Computed values

We ran PW91 on InVCGe [No. 160] and found that its calculated band gap is 0.33 eV.